Simulation summary

DFT-r2SCAN gives the Hf2ZrIrAu2Al3 (010) surface (Amm2) (11.6 Å film) a work function of 3.69 eV.